Calculated properties

compound	symmetry	system	theory	remark	result	observed
yttrium actinium oxide YAcO3	Pnma, No. 62	(100)-oriented surface	r²SCAN	-	ionization energy 5.15 eV	-
Ti-Nb-Zn-Ga compound Ti9Nb9Zn17Ga37	Immm, No. 71	(100)-oriented surface	r²SCAN	-	surface energy 1.31 J/m²	-
Mn3Si2O(PO4)6	P-31c, No. 163	-	r2SCAN+U	-	volume 12.7 Å³ per atom	-
Ni5AlGe	P4/mmm	-	r²SCAN	-	volume 11.9 Å³ per atom	-
rubidium copper oxide RbCu6O8	Pmmm, No. 47	-	r²SCAN	the magnetic order is undecided	largest atomic moment 0.49 μB; magnetisation 0.04 T; size of the spin polarisation at Fermi level 47 %; lead of parallel spins over the best other order -3 meV per magnetic atom	-
SrYSc4Ga2Si2S2	Pmmn, No. 59	-	r²SCAN	-	surface energy of the lowest termination of the easiest face 0.40 J/m²; work function of the lowest termination of the easiest face 1.48 eV	-
barium aluminum carbide BaAl2C2	P-3m1, No. 164	-	r²SCAN	-	magnetic moment 0.00 μB per atom	-
δ-AuSn	P6_3/mmc, No. 194	-	RPBE	-	adsorption energy of H by RPBE 0.33 eV; adsorption energy of S by RPBE -0.10 eV; adsorption energy of H less that of S by RPBE 0.43 eV	-
copper oxide CuO	P2_1/c, No. 14	-	r2SCAN+U+rVV10	-	largest atomic moment 0.64 μB; magnetisation 0.00 T; lead of parallel spins over the best other order -51 meV per magnetic atom	CuO (C2/c): ordered moment 0.65 μB (for Cu)
ScSbO3	R-3	-	the RPA on parting layers (on PBEsol's orbitals, with r2SCAN+rVV10's spacing and relaxation)	-	exfoliation energy by the RPA 9.6 meV/Å²	-
Cs2NiAl4Si2	I4/mmm	-	r2SCAN+rVV10	-	formation energy -0.23 eV per atom	-
Lu2V2Si3O12	I41/acd	-	r2SCAN+U+rVV10	-	formation energy -3.18 eV per atom	-